Calculated properties

crystal & symmetry & system & functional & remark & result \\
\hline
first transition state in the aqueous cleavage of the Si-F bond of Si(OSiH3)3-F (a cluster model of fluorinated SiO2) by HO2⁻ (keeping its O-O bond) & - & 3 further explicit waters, etchant at 1 mol/L, associative path; at this point: Si-O forms & B3LYP-D4/C-PCM & the vibrations don't confirm a saddle & Si-F distance (bond to the leaving group) 1.629 Å; magnitude of the imaginary frequency 27 cm-1; Si-O distance (forming bond) 2.625 Å; angle between the forming bond and the bond to the leaving group 178 degrees \\
CH$_3$N on Al-terminated RuAl(100) & - & - & rev-vdW-DF2 & - & net Bader charge on the adsorbate -1.45 e; work function change on adsorption (one adsorbate per 1.07 nm²) 0.03 eV; highest harmonic wavenumber of the adsorbate 2915 cm-1 \\
cyclo[CH$_2$CH$_2$CH$_2$CH$_2$CH$_2$CH]_ads → cyclo[CH$_2$CH$_2$CH$_2$CH$_2$CHCH]_ads + H_ads at the ruthenium (10$\bar{1}$1) surface & - & - & rev-vdW-DF2 & not checked against measurements & reaction energy (each species adsorbed separately) -0.56 eV \\
SiCl4 adsorbed on Ir(111), with a quarter layer of O in fcc hollows (2×2) & - & coverage 0.98 per nm², intact & r2SCAN+rVV10 & at best metastable, as a reacted form is lower in r2SCAN+rVV10 & net Bader charge on the adsorbate 0.07 e; work function change on adsorption -0.55 eV \\
AlNi & Pm$\bar{3}$m & Mg_Ni at the (112) APB, with a shift of 1/2[11-1] & r2SCAN & - & Bader charge of Mg (on the site nearest the fault plane) 1.57 e; distance from Mg to its nearest atom (on the site nearest the fault plane) 2.485 Å; Bader charge of Mg (far from the fault) 1.56 e; distance from Mg to its nearest atom (far from the fault) 2.592 Å; relaxation volume (far from the fault) 9.0 Å³ \\
a-InGaZnO$_4$ model prepared by cooling at 3 K/ps & - & O atom (bonded to 1 In, 2 Ga and 1 Zn; 2.69 Å from the defect) at an O vacancy holding one H (charge +1; as H on metal; the missing O was bonded to 1 In, 1 Ga and 1 Zn; nearest metals In at 1.7 Å, Ga at 2.1 Å, Zn at 2.2 Å, Zn at 2.8 Å and Ga at 3.0 Å) & HSE06 on r2SCAN geometries & such values missed their lab check; a learned potential made the glass & quadrupole coupling C_Q of ¹⁷O -4.68 MHz \\
pristine Co(0001) & - & C atom (in CH3; bonded to 3 H, and to 3 Co of the surface; one of 2 alike) of reacted Pt(MeCp)Me3 (split into C7H10Pt (on Co) and 2 × CH3 (on Co)), coverage 1.19 per nm² & PBEsol ΔSCF on r2SCAN+rVV10 geometries & not checked against measurements; other products may be lower & core-level C 1s binding-energy shift (relative to C bonded to 3 H and Pt in gaseous Pt(MeCp)Me3, after adding the adsorbate-free surface's work function) -0.54 eV \\
Cu & Fm$\bar{3}$m & S adatom on the (111) surface, unreconstructed, with the B step (close-packed, with a triangular microfacet), on the vicinal (332) surface with terraces 11.7 Å wide, one S per 7.6 Å of step, with S in the terrace's middle, in an hcp hollow, bonded to 3 Cu of the terrace & PBEsol & not checked against measurements & energy relative to its best terrace site 0.02 eV \\